| Formula | Symmetry | System | Theory | Remark | Result | experiment |
|---|---|---|---|---|---|---|
| Sc4SnO8 | C2/m | - | GGA-PBEsol | - | bulk elastic modulus 114 GPa | - |
| La2Y2Ge2O | I4/mmm | - | SevenNet-l3i5 (machine-learned potential) | without LO-TO splitting | highest-frequency Γ mode without LO–TO splitting 331 cm⁻¹ | - |
| KLiMgS2 | I-4m2 | - | GGA-PBEsol | - | c13 11.92 GPa; c33 45.96 GPa; c44 3.46 GPa; Poisson's ratio from the Hill-averaged bulk and shear moduli 0.316 | - |
| trigonal Mg2HgZn3O6 | P3m1, no. 156 | - | SevenNet-l3i5 (machine-learned potential) | - | E_form -1.58 eV/atom | - |
| CdHg2Zn2S5 | R3m | - | GGA-PBEsol | - | E_form -0.51 eV/atom | - |
| VGe | P213 | - | optB88-vdW | - | cell volume per atom 14.8 Å3/atom | - |
| monoclinic indium(II) selenide | C2/m, no. 12 | - | B1WC | - | calculated minimum direct energy gap 2.026 eV | InSe (rhombohedral, R3m): smallest direct gap = 1.35 eV |
| rock-salt sodium bromide | Fm-3m, no. 225 | - | GW (G0W0@PBE) | - | calculated energy gap 6.76 eV | band gap = 7.4 eV |
| tetragonal gallium sesquiselenide | I4_1md, no. 109 | +2.4% isotropic strain within the (001) plane | GW (G0W0@r2SCAN) | - | calculated minimum direct energy gap 3.153 eV | unstrained Ga2Se3 (α, sphalerite, F-43m): smallest direct gap = 2.1 eV |
| CuNb3O8 | C2/c | - | GGA-PBEsol | - | bulk elastic modulus 143 GPa | - |
| tetragonal Cs2YbCl4 | I4/mmm, no. 139 | +0.75% isotropic strain within the (001) plane | GGA-PBEsol | without LO-TO splitting | highest-frequency Γ mode without LO–TO splitting 239 cm⁻¹ | - |
| orthorhombic ZrSe | Cmcm, no. 63 | - | SevenNet-0 (machine-learned potential) | - | cell volume per atom 20.5 Å3/atom | - |